Calculated properties

crystal; theory; remark; κAF(300 K) [W/(m K)]; thermal diffusivity (300 K) [mm²/s]
amorphous Sn71Mg22Ga7 oxide; r²SCAN+rVV10; "a learned potential made the glass; this method failed its lab check; its conductivities tend to be low"; 0.854; 0.338
57Al₂O₃–43Bi₂O₃ glass (mol%); r²SCAN+rVV10; "a learned potential made the glass; this method failed its lab check; its conductivities tend to be low"; 0.676; 0.312
Ge₅Se₄₈Te₄₇ glass; r²SCAN+rVV10; "a learned potential made the glass; this method failed its lab check; its conductivities tend to be low"; 0.132; 0.110
B₄₆H₃₈N₁₆ glass (mass density 1.966 g cm⁻³); r²SCAN+rVV10; "a learned potential made the glass; this method failed its lab check; its conductivities tend to be low"; 1.06; 0.471